Formula & System & Theory & Remark & Fermi level, counted upwards from the conduction band minimum, at which the ion takes two electrons and parts into a neutral O vacancy and a distant ion (charge +1) [eV] \\
\hline
chlorine incorporated in place of oxygen in the amorphous InGaZnO4 network & averaged across sites & HSE06 (relaxed in HSE06) & a learned potential made the glass; not checked against measurements; some of the neutral vacancies are shallow in r2SCAN, and may ionise in a larger cell & 0.39 \\